{"compound": "F-43m AlSb(110) on F-43m ZrCoBi(110)", "method": "r2SCAN+rVV10", "work of separation per unit area [J/m²]": 2.10, "shortest nearest-neighbor distance across the interface [angstrom]": 2.55, "interface dipole [eV]": 0.206}
{"compound": "rock-salt CaO", "space_group": "Fm-3m", "method": "r2SCAN+rVV10", "incompressibility [GPa]": 120, "lab value": "bulk modulus 114 GPa (298 K, crystalline)"}
{"compound": "hexagonal Si3N4(11-20)/tetragonal CdGeAs2(101) stack", "method": "r2SCAN+rVV10 with HSE06 band edges", "valence band step from CdGeAs2 to Si3N4 [eV]": -0.694, "conduction band step from CdGeAs2 to Si3N4 [eV]": 4.64}
{"compound": "trigonal MgO2H2(0001)/cubic Ge(111) stack", "method": "r2SCAN+rVV10 with HSE06 band edges", "valence band step from Ge to MgO2H2 [eV]": -1.11, "conduction band step from Ge to MgO2H2 [eV]": 4.76}